Computed values

Q: What does HSE06-D3(BJ)//r2SCAN+rVV10 give for the etch step (*O)2SiF2 + HCOOH(g) → (*O)SiF2(OCHO) + *OH (HCOOH breaking the Si-O back bond; once the site has reacted with 1 HF) on α-cristobalite SiO₂ cut along the (101) plane and hydroxylated to 4.9 Q³ Si–OH groups per nm² (1.63 nm² cell) (remark: r2SCAN+rVV10 missed its lab check on barriers; a higher saddle may lie on the way)?
A: The transition-state energy (relative to the separated reactants) is 0.24 eV and the reverse barrier is 0.12 eV.